{"compound": "Mg4ZnSSe4", "space_group": "P1", "method": "r2SCAN-L", "median of the optical transition energies [eV]": 6.399}
{"compound": "Cs6AgAuO2", "space_group": "P-6m2", "method": "SevenNet-l3i5+D3(BJ) (machine-learned potential)", "maximum zone-centre vibrational frequency of the computational cell [1/cm]": 246.0, "Cs3AuO–Cs3AgO mixing energy (P63/mmc endmembers as reference) [meV/atom]": 0.293}